Simulation summary

- AgRhF5 (#15): r2SCAN meta-GGA ⟨q_Bader⟩(Ag) 1.00 e, ⟨q_Bader⟩(Rh) 1.96 e, ⟨q_Bader⟩(F) -0.59 e
- Ni4PdPt (#47): r2SCAN meta-GGA 400–700 nm absorption cross section per volume of a sphere in water in the small-particle limit 14 μm²/μm³, 700–1350 nm absorption cross section per volume of a sphere in water in the small-particle limit 3.1 μm²/μm³
- Nb3Mo3Si2 (#155): r2SCAN meta-GGA Nb–Mo nearest-neighbor distance 2.49 angstrom, Nb–Si nearest-neighbor distance 2.78 angstrom
- TaSe (#166): r2SCAN+rVV10 intensity reflection coefficient at 450 nm 46 %, intensity reflection coefficient at 550 nm 46 %, intensity reflection coefficient at 633 nm 43 %, intensity reflection coefficient at 650 nm 44 %
- BaCo2(PO4)2 (#147): r2SCAN+U density of states effective mass for electrons 7.6 m_e, conduction band effective density of states Nc at 300 K 5.2e+20 cm⁻³, gap to the next-higher conduction band in the same spin channel 0.26 eV, effective hole mass 25 m_e, density of states effective mass of holes 26 m_e, valence band effective density of states Nv at 300 K 3.3e+21 cm⁻³
- NaAgMnTe2 (#156): r2SCAN+rVV10 C11 57.4 GPa, C12 27.7 GPa, C13 19.0 GPa, C33 45.3 GPa, C44 12.2 GPa, C14 2.6 GPa
- Tl2NiCo3F12 (#12): HSE06 hybrid DFT maximum absolute local magnetic moment on Co (atomic-sphere integration) 3.19 Bohr magnetons, maximum absolute local magnetic moment on Ni (atomic-sphere integration) 1.74 Bohr magnetons, maximum absolute local magnetic moment on F (atomic-sphere integration) 0.14 Bohr magnetons
- antifluorite sodium selenide: r2SCAN+SOC spin-orbit split-off energy 0.34 eV, spin-splitting energy ΔE (VB) 0.00 meV, valence-band linear Rashba/Dresselhaus spin-splitting coefficient 0.00 eV Å, CB spin splitting 0.00 meV, coefficient α of the linear-in-k spin splitting in the conduction band 0.00 eV Å